Computed values

tetragonal ordered Hg<sub>0.5</sub>Cd<sub>0.5</sub>SiAs<sub>2</sub> (space group I-4, no. 82); a calculation of effective masses (r²SCAN on HSE06's structure, without spin-orbit coupling); depth of the highest opposite-spin valence state below the valence band maximum 0.00 eV; larger of mean m<sub>e</sub>* and mean m<sub>h</sub>* at the r²SCAN level 0.26 m₀
tetragonal Ga<sub>4</sub>CuAs<sub>3</sub>S<sub>2</sub> (space group I-4m2, no. 119); a calculation of effective masses (r²SCAN on HSE06's structure, without spin-orbit coupling); depth of the highest opposite-spin valence state below the valence band maximum 0.00 eV; larger of mean m<sub>e</sub>* and mean m<sub>h</sub>* at the r²SCAN level 0.86 m₀
monoclinic ZrSe<sub>2</sub>S (space group P2<sub>1</sub>/m, no. 11); a calculation of effective masses (r²SCAN on HSE06+D3's structure, without spin-orbit coupling); depth of the highest opposite-spin valence state below the valence band maximum 0.00 eV
monoclinic HfSe<sub>3</sub> (space group P2<sub>1</sub>/m, no. 11); a calculation of effective masses (r²SCAN on HSE06+D3's structure, without spin-orbit coupling); depth of the highest opposite-spin valence state below the valence band maximum 0.00 eV
BiInO3 (space group Pna21); a calculation of effective masses (r²SCAN on HSE06's structure, without spin-orbit coupling); depth of the highest opposite-spin valence state below the valence band maximum 0.00 eV
rhombohedral IrTe<sub>6</sub>Br<sub>3</sub> (space group R-3c, no. 167); r²SCAN+D4; depth of the highest opposite-spin valence state below the valence band maximum 0.00 eV
hexagonal AlBiTeO<sub>6</sub> (space group P6<sub>3</sub>22, no. 182); a calculation of effective masses (r²SCAN on HSE06's structure, without spin-orbit coupling); depth of the highest opposite-spin valence state below the valence band maximum 0.00 eV
La2ThO4Te (space group P4/mmm); a calculation of effective masses (r²SCAN on HSE06's structure, without spin-orbit coupling); depth of the highest opposite-spin valence state below the valence band maximum 0.00 eV
cubic Mg<sub>2</sub>Si (space group Fm-3m, no. 225); a calculation of effective masses (r²SCAN on HSE06's structure, without spin-orbit coupling); depth of the highest opposite-spin valence state below the valence band maximum 0.00 eV; larger of mean m<sub>e</sub>* and mean m<sub>h</sub>* at the r²SCAN level 0.38 m₀
rhombohedral TaSn<sub>2</sub>AlO<sub>6</sub> (space group R3m, no. 160); a calculation of effective masses (r²SCAN on HSE06's structure, without spin-orbit coupling); depth of the highest opposite-spin valence state below the valence band maximum 0.00 eV
tetragonal InCuSi<sub>2</sub>As<sub>4</sub> (space group I-4, no. 82); a calculation of effective masses (r²SCAN on HSE06's structure, without spin-orbit coupling); depth of the highest opposite-spin valence state below the valence band maximum 0.00 eV; larger of mean m<sub>e</sub>* and mean m<sub>h</sub>* at the r²SCAN level 0.41 m₀
IrPS (space group Pca21); a calculation of effective masses (r²SCAN on HSE06's structure, without spin-orbit coupling); depth of the highest opposite-spin valence state below the valence band maximum 0.00 eV
tetragonal ScLuN<sub>2</sub> (space group P4/mmm, no. 123); a calculation of effective masses (r²SCAN on HSE06's structure, without spin-orbit coupling); depth of the highest opposite-spin valence state below the valence band maximum 0.00 eV; larger of mean m<sub>e</sub>* and mean m<sub>h</sub>* at the r²SCAN level 0.42 m₀
TaLaON<sub>2</sub> perovskite (space group Imma, no. 74); a calculation of effective masses (r²SCAN on HSE06's structure, without spin-orbit coupling); depth of the highest opposite-spin valence state below the valence band maximum 0.00 eV; larger of mean m<sub>e</sub>* and mean m<sub>h</sub>* at the r²SCAN level 1.41 m₀
double perovskite LuBa<sub>2</sub>SbO<sub>6</sub>; a calculation of effective masses (r²SCAN on HSE06's structure, without spin-orbit coupling); depth of the highest opposite-spin valence state below the valence band maximum 0.00 eV
tetragonal Ga<sub>13</sub>Cu<sub>9</sub>S<sub>24</sub> (space group P-4, no. 81); a calculation of effective masses (r²SCAN on HSE06+D3's structure, without spin-orbit coupling); depth of the highest opposite-spin valence state below the valence band maximum 0.00 eV
Ge2TeI2 (space group P-3m1); r²SCAN+D4; depth of the highest opposite-spin valence state below the valence band maximum 0.00 eV
tetragonal Ga<sub>2</sub>CdSiAs<sub>4</sub> (space group I-42m, no. 121); a calculation of effective masses (r²SCAN on HSE06's structure, without spin-orbit coupling); depth of the highest opposite-spin valence state below the valence band maximum 0.00 eV; larger of mean m<sub>e</sub>* and mean m<sub>h</sub>* at the r²SCAN level 0.36 m₀
Ba2HfSnO6 (space group Fm-3m); a calculation of effective masses (r²SCAN on HSE06's structure, without spin-orbit coupling); depth of the highest opposite-spin valence state below the valence band maximum 0.00 eV
orthorhombic ZrCu<sub>2</sub>SeS<sub>2</sub> (space group Pmma, no. 51); a calculation of effective masses (r²SCAN on HSE06's structure, without spin-orbit coupling); depth of the highest opposite-spin valence state below the valence band maximum 0.00 eV; larger of mean m<sub>e</sub>* and mean m<sub>h</sub>* at the r²SCAN level 0.47 m₀
rocksalt ScN; a calculation of effective masses (r²SCAN on HSE06's structure, without spin-orbit coupling); depth of the highest opposite-spin valence state below the valence band maximum 0.00 eV; larger of mean m<sub>e</sub>* and mean m<sub>h</sub>* at the r²SCAN level 0.42 m₀
cubic antiperovskite Mg<sub>3</sub>SbN; a calculation of effective masses (r²SCAN on HSE06's structure, without spin-orbit coupling); depth of the highest opposite-spin valence state below the valence band maximum 0.00 eV; larger of mean m<sub>e</sub>* and mean m<sub>h</sub>* at the r²SCAN level 0.38 m₀
orthorhombic CdSbS<sub>2</sub>Cl (space group Pnma, no. 62); a calculation of effective masses (r²SCAN on HSE06's structure, without spin-orbit coupling); depth of the highest opposite-spin valence state below the valence band maximum 0.00 eV; larger of mean m<sub>e</sub>* and mean m<sub>h</sub>* at the r²SCAN level 2.73 m₀
monoclinic ordered In<sub>2</sub>Ge<sub>0.5</sub>Si<sub>0.5</sub>S<sub>2</sub> (space group P2<sub>1</sub>/m, no. 11); a calculation of effective masses (r²SCAN on HSE06's structure, without spin-orbit coupling); depth of the highest opposite-spin valence state below the valence band maximum 0.00 eV; larger of mean m<sub>e</sub>* and mean m<sub>h</sub>* at the r²SCAN level 0.37 m₀
cubic Tl<sub>3</sub>PS<sub>4</sub> (space group I-43m, no. 217); a calculation of effective masses (r²SCAN on HSE06's structure, without spin-orbit coupling); depth of the highest opposite-spin valence state below the valence band maximum 0.00 eV
LiAlSi (space group F-43m); a calculation of effective masses (r²SCAN on HSE06's structure, without spin-orbit coupling); depth of the highest opposite-spin valence state below the valence band maximum 0.00 eV; larger of mean m<sub>e</sub>* and mean m<sub>h</sub>* at the r²SCAN level 0.27 m₀
cubic In<sub>2</sub>CaO<sub>4</sub> (space group Fd-3m, no. 227); a calculation of effective masses (r²SCAN on HSE06's structure, without spin-orbit coupling); depth of the highest opposite-spin valence state below the valence band maximum 0.00 eV
rhombohedral ordered Ba<sub>0.5</sub>Sr<sub>0.5</sub>O (space group R-3m, no. 166); a calculation of effective masses (r²SCAN on HSE06's structure, without spin-orbit coupling); depth of the highest opposite-spin valence state below the valence band maximum 0.00 eV
monoclinic HfS<sub>3</sub> (space group P2<sub>1</sub>/m, no. 11); a calculation of effective masses (r²SCAN on HSE06+D3's structure, without spin-orbit coupling); depth of the highest opposite-spin valence state below the valence band maximum 0.00 eV
orthorhombic ScTeI (space group Pmmn, no. 59); r²SCAN+D4; depth of the highest opposite-spin valence state below the valence band maximum 0.00 eV
orthorhombic Bi<sub>2</sub>TeO<sub>6</sub> (space group Cmce, no. 64); a calculation of effective masses (r²SCAN on HSE06's structure, without spin-orbit coupling); depth of the highest opposite-spin valence state below the valence band maximum 0.00 eV
rhombohedral Sn<sub>2</sub>P<sub>2</sub>Se<sub>6</sub> (space group R-3, no. 148); a calculation of effective masses (r²SCAN on HSE06+D3's structure, without spin-orbit coupling); depth of the highest opposite-spin valence state below the valence band maximum 0.00 eV